DFT results

According to r²SCAN, the (102) surface of Ba2Sc2O5 (space group P4/mmm) has an ionization energy of 4.60 eV.
According to r²SCAN, the (100) surface of CoGa2S4 (space group I-4) has an ionization energy of 6.39 eV.
According to r²SCAN, a (0 1 0)-oriented surface of M'-fergusonite ErTaO4 (remark: 4f levels left out) has an ionization energy of 7.99 eV.
At the r²SCAN level, a (1 1 0)-oriented surface of cubic SrLaAlTiO6 (space group F-43m, no. 216) shows an ionization energy of 6.45 eV.